Calculated properties

| Crystal | Space group | Case | Functional | Remark | Result |
|---|---|---|---|---|---|
| reaction SiH* → H* + Si* on Si-terminated Mo3Si(110) precovered with 14.8 Si per nm² | - | A = 1.35 nm² | RPBE//rev-vdW-DF2 | the surface itself rearranges; the layer has a lower arrangement that the search missed | reverse activation barrier from the separately adsorbed products 0.76 eV |
| theta-Al2O3 | - | (Mg(Al)–Mg(Al)) defect complex, charge 0, spin 1, on the Al site with 6 O at a mean 1.93 Å and the Al site with 6 O at a mean 1.93 Å, about Ci symmetry, nucleus: O with 2 Al at 1.82 to 1.96 Å and 1 Mg at 2.13 Å, with the most spin, mean of 2 alike | HSE06 | - | net p spin on the atom (in its PAW sphere) 0.646 electrons |
| methyl-capped low-cristobalite SiO2(101) with 2.4 trimethylsiloxyl groups and 2.4 OH per nm² | - | etch step (*O)Si(CH3)3 + HF(g) + MeOH(g) → (*O)SiF(CH3)2 + CH3OH(g) + CH4(g) (HF replacing CH3, with MeOH as the proton's relay), cell area 1.63 nm² | RPBE//r²SCAN+rVV10 | not checked against measurements | co-adsorption energy of both molecules before reaction (negative if bound) -0.30 eV; reaction energy (from the separated reactants to the separated products) -1.96 eV; reaction energy (from the separated reactants to the separated products, at the best site found) -2.23 eV; reaction energy (from the separated reactants to the adsorbed products, before desorption) -1.71 eV |
| HCl* dissociation to Cl* + H* on Si-terminated NbSi2(10-12) at a preadsorbed F density of 13.7 nm⁻² | - | A = 1.53 nm² | RPBE//rev-vdW-DF2 | the surface itself rearranges; the layer rearranges into a higher form than its reference, and a lower one may exist; may include a further rebuilding of the surface; any barrier to entering the layer is left out | energy of the transition state relative to the gas-phase reactant 0.70 eV |
| a shorted capacitor of tetragonal (P42/nmc) Hf0.5Zr0.5O2 (100) between RuAl(110) electrodes | - | 8 cation planes thick, ordered alloy, clamped to the polar phase's lattice, pseudocubic indices, fourfold axis in the plane along the polar phase's long axis, CsCl-type RuAl strained to fit the film, abrupt single-domain model | PBEsol on r²SCAN+rVV10 geometries | the same calculation in HSE06 missed its lab check | electron barrier (mean of both interfaces) 1.06 eV; hole barrier (mean of both interfaces) 3.20 eV |
| the gas-phase dissociation MnCp(CO)2(PH3)⁻ (in loosely held pieces) → MnCp(CO)(PH3)⁻ + CO | - | - | ωB97M-V//ωB97X-D3(BJ) | not checked against measurements; the double hybrid and the other functionals disagree | dissociation energy at 0 K 1.23 eV |
| Rh(acac)(CO)2* → Rh(acac)(CO)* + CO* on Rh(211)/NH (7.9 NH per nm²) | - | 1.78 nm² cell, acac: acetylacetonate | harmonic transition-state theory on optB88-vdW//rev-vdW-DF2 | the same calculation in rev-vdW-DF2 missed its lab check on clean surfaces' barriers; the barrier may be too high, as the path starts above the reactants' lowest state; the layer rearranges into a higher form than its reference, and a lower one may exist; may be too fast, as any rise to the separated fragments isn't counted | log10 of the forward rate constant in s⁻¹ (200 °C) 8.5; log10 of the forward rate constant in s⁻¹ (300 °C) 9.4; log10 of the forward rate constant in s⁻¹ (400 °C) 9.9; log10 of the reaction probability per collision from the gas (300 °C, if the layer doesn't block it) 0.0 |
| Mg_4/Si(100)-p(2×2), clean, asymmetric dimers | - | without surface reaction | HSE06+D3(BJ)//r²SCAN+rVV10 | the same calculation in r2SCAN+rVV10 missed its lab check; may include a change of the surface itself; an atom lies within the surface | energy of the heaped or upright form less the flat-lying form 1.56 eV |
| the gas-phase dissociation CoCp(CO)(thf)⁻ (in loosely held pieces) → CoCp(CO)⁻ + THF | - | thf: tetrahydrofuran | ωB97M-V//ωB97X-D3(BJ) | not checked against measurements; spin-contaminated | dissociation energy at 0 K 0.36 eV |
| Ta2C | P-3m1 | Zn migration by the vacancy mechanism, on Ta's site, paired with a vacancy of Ta | optB86b-vdW on r²SCAN geometries | not checked against measurements; activation energies built on it missed their lab check | migration barrier (within the (001) plane) 3.46 eV; upper bound on the migration barrier (in all three dimensions) 5.46 eV; top of the highest hop in which the guest moves (above the lowest guest-vacancy pair) 1.53 eV |
| hydroxylated monoclinic HfO2 (-111) facet with 2.3 terminal OH and 2.3 μ-OH groups per nm² | - | O atom (in C6H15O3Ti; bonded to C and Ti) of the adsorbed product of the step O-Ti(OiPr)3* + H2O → O-Ti(OH)(OiPr)2* + iPrOH (earlier: Ti(OiPr)4 binds at O-H and loses OiPr as iPrOH), adsorbed at an areal density of 0.76/nm² | PBEsol ΔSCF on r²SCAN+rVV10 geometries | its lab check passed, but had no case like this; the product may have lower forms | core-level O 1s binding energy (from the vacuum level of the adsorbate-free surface, calibrated to one measured line) 536.44 eV; core-level O 1s binding-energy shift (relative to the substrate's own line) 1.09 eV |
| short-circuited oxide capacitor of tetragonal BaTiO3 (001) (P4mm) on SrRuO3(001) and under SrVO3(001), both electrodes with SrO termination | - | 17 cation planes thick, ending in TiO2, cubic perovskite SrRuO3 and cubic perovskite SrVO3 strained to fit the film, abrupt single-domain model, polarized away from the top interface, reached by spontaneous reversal from the opposite polarity, at the interface that the polarization points away from | r²SCAN+rVV10 | not checked against measurements | areal density of contacts from the film's Ti to the electrode's O 6.4 per nm²; shortest length of contacts from the film's Ti to the electrode's O 2.05 Å; mean length of contacts from the film's Ti to the electrode's O 2.05 Å; areal density of contacts from the film's O to the electrode's Sr 25.4 per nm²; shortest length of contacts from the film's O to the electrode's Sr 2.68 Å; mean length of contacts from the film's O to the electrode's Sr 2.68 Å |
| the aqueous cleavage of the Ge-Si bond of Ge(OH)3-SiH3 (a cluster model of SiGe) by water (helped by H3PO4) | - | 3 further explicit waters, etchant at 1 mol/L, direct path with no adduct | r²SCAN-D4/SMD//B3LYP-D4 | this method missed its lab check; the change with temperature is unreliable; ωB97M-V's barriers for Ge and SiGe are far above those from measured etch rates | log10 of the Eyring rate per bond in s⁻¹ (80 °C, 1 mol/L of etchant) -13.9; log10 of the Eyring rate per bond in s⁻¹ (160 °C, 1 mol/L of etchant) -10.8 |
| Ta(CH3)2Cl2F + HF → Ta(CH3)Cl2F2 + CH4 (gas-phase protonolysis) | - | - | CCSD(T)//ωB97X-D3(BJ) | the same calculation in ωB97M-V missed its lab check on transition metals' reaction enthalpies | reaction enthalpy at 298 K -171.6 kJ/mol |
| bare Ru(0001) | - | band of the symmetric Co-C stretch of CH bonded to two C and Co (one mode per cell) at the reacting site after the step CoCp(CO)2 → Co(C5H5)(CO)* + CO*, 1.0 nm² cell | PBEsol | not checked against measurements; the product may have lower forms | infrared intensity (per cell, field normal to the surface) 2.2 km/mol |
| Mo(110) with no preadsorbed species | - | band of the C-C stretch of CH3 bonded to C (mixed with the rock of CH3 bonded to C; the 2nd highest in wavenumber of 3 such; one mode per cell) at the reacting site after the step SiH3(NiPr2) → SiH3* + NiPr2*, simulation cell of 1.1 nm² | PBEsol | such values missed their lab check in r2SCAN+rVV10; the product may have lower forms | harmonic wavenumber 806 cm-1 |